DFT results

hexagonal tungsten mononitride (space group P6₃mc), on the lattice of NbN by HSE06+SOC → calculated energy band gap 0.00 eV
willemite-II silicon nitride, +2.4% uniaxial strain along [001], other dimensions held by PBEsol (remark: doubtful: the k-points may have missed a band edge, or a crossing of bands) → CBM effective mass 0.68 mₑ [measured: Si3N4 (amorphous): electron mass 0.5 m_e (film, approximate value)]